At the r²SCAN level, a Ge dangling bond (backed by two Si and one Ge) with added OH near the interface of SiO2 on relaxed Si0.5Ge0.5(001) (d$_{int}$ = 1.4 Å (in Si$_{0.5}$Ge$_{0.5}$, from interface #1)) (remark: one site in one model; shallow levels aren't counted; a lower structure may be missing; its depth differs with its charge) shows a stable charge across the gap of Si0.5Ge0.5 of 0.00 e.